Calculated properties

According to transition-state theory on rev-vdW-DF2//r2SCAN+rVV10, (cyclopentadienyl)trimethoxohafnium adsorbed on hydroxylated ZrO₂(-111) in the monoclinic phase, with 4.5 bridging OH/nm² (1.33 nm² cell, gas at 10 Pa) (remark: not checked against measurements; includes a rearrangement of the surface) has a common logarithm of the fraction of sites occupied by the intact molecule at equilibrium at 250 °C, disregarding reactions of 0.0.
According to PBE0-D3(BJ), gaseous Al(C2H5)2Cl has an Al–C(ligand) bond length at the Al centre of 1.952 Å, an Al–Cl(ligand) bond length at the Al centre of 2.116 Å, a net atomic charge of the central Al (IAO analysis) of 1.09 e and a Bader charge on the central Al of 2.29 e.
According to DD-PBE0, an O vacancy holding two H in amorphous In-Ga-Zn oxide (In:Ga:Zn = 1:1:4) (6 sampled sites that can trap electrons, Fermi level at the conduction band minimum) (remark: a learned potential made the glass; not checked against measurements) has a percentage of sites whose stable charge state is 0 of 50 % and a percentage of sites whose stable charge state is +2 of 50 %.
According to HSE06 on r2SCAN geometries, an O atom (bonded to 4 In; to 3 In without the defect; 3.27 Å from the defect) at interstitial H (charge -1; as a hydroxyl; nearest metals In at 2.4 Å, In at 2.5 Å, In at 2.6 Å, In at 2.8 Å and In at 3.1 Å) in amorphous In2O3 (remark: such values missed their lab check; a learned potential made the glass; the structure isn't a minimum in HSE06; metals trap two of the electrons, and in HSE06 such forms are almost never as stable as charge +1; includes a lasting rearrangement of the glass) has an oxygen-17 quadrupolar coupling C_Q of 2.74 MHz.
According to optB88-vdW//rev-vdW-DF2, the reaction AlCpCl2* → AlCpCl* + Cl* on Al-terminated Al3Ti(110) (remark: this method puts whole depositions too far uphill) has a reaction energy at infinite separation of the adsorbed species of 0.20 eV.
According to DD-r2SCAN, the magnesium–hydrogen complex (Mg_{Ga}–Hᵢ) in zinc blende gallium(III) phosphide (F-43m, cubic) (in its lowest form at each charge) (remark: the pair may not be bound; not checked against measurements) has a trace of the relaxation volume tensor for q = -2, EF at the VBM of 9.8 Å³, a relaxation volume in charge state -2 with the Fermi level at the conduction band minimum of 15.6 Å³, a biaxial strain coefficient of the defect formation energy ((001) plane, tensile positive), lowest value over all orientations, charge state -2, Fermi energy at the valence-band edge of -69 meV/%, a (dE_f/dε_∥)_max over orientations, (001) biaxial strain, tension positive, q = -2, EF = E_VBM of -53 meV/%, a minimum ∂E_form/∂ε over orientations, uniaxial tension along [110] with lateral relaxation, charge state -2, Fermi level at Ev of -48 meV/% and a formation energy change per unit tensile strain under [110] uniaxial stress, highest value over orientations, q = -2, EF at the valence band maximum of -4 meV/%.
According to RPBE//rev-vdW-DF2, cyclo[C(CH₂)CCHCHCH]* + * → cyclo[C(CH)CCHCHCH]* + H* over Pt(111) has an activation energy from the adsorbed reactant of 0.88 eV.
According to r2SCAN meta-GGA, MnP-type PtSi(010) with one adsorbed O atom per cell (134 Å² surface cell) has a d_Si-O (mean, added atom–substrate bonds) of 1.71 Å.
At the optB88-vdW//rev-vdW-DF2 level, CH₂C(ads) → CH₂(ads) + C(ads) on Ru(10-11) (remark: the same calculation in rev-vdW-DF2 missed its lab check) shows an activation energy from the adsorbed reactant of 1.19 eV.
At the RPBE level, ZrSi2-type hafnium disilicide (remark: not checked against measurements) shows an a-axis Drude plasma energy squared of 18.0 eV², a b-axis Drude plasma energy squared of 6.92 eV² and a (ħω_p,c)² of 20.6 eV².
At the rev-vdW-DF2 level, H adsorbed on the Al/Sc-terminated (111) surface of Al₃Sc with 8.6 preadsorbed Cl atoms per nm² (1.16 nm² cell) shows a d_min(H–Al), adsorbate H to surface Al of 1.73 Å and a d_min(H–Sc), adsorbate H to surface Sc of 2.02 Å.
At the r2SCAN+rVV10 level, HfCl4 adsorbed on a full inhibitor layer of isopropanol (bound by iPrOH → C3H7O* + ½ H2; 4.0 per nm²) on clean tungsten (110) surface (1.48 nm² cell) (remark: not checked against measurements; it binds more strongly between the inhibitors) shows an E_ads of the molecule (negative = bound) of -0.38 eV.